When HfS2 (P-3m1) with Br on 1.04% of the S sites (3.1×10²⁰ cm⁻³) (bulk layered crystal, periodic array of neutral dopants, at the undoped r2SCAN+rVV10 lattice, site symmetry 3m) is calculated with r2SCAN+rVV10 (remark: not checked against measurements), the average distance from Br to its nearest neighbors is 2.806 Å, the magnitude of the Br off-centring from the lattice site is 0.17 Å and the average first-shell distance around the replaced atom in the undoped lattice is 2.539 Å.